DFT results

[DFT (LDA)] Cr₄S₃OBr₄, isolated sheet (remark: doubtful): conduction band minimum below the vacuum level = 5.42 eV
[DFT-r2SCAN] MoWTe₄, isolated sheet: conduction band minimum below the vacuum level = 3.61 eV
[DFT (LDA)] SnGeBi₄Te₈, isolated sheet: conduction band minimum below the vacuum level = 4.46 eV
[HSE06@PBE] MoSSe, isolated sheet, ε_biax = +3% in plane: conduction band minimum below the vacuum level = 4.20 eV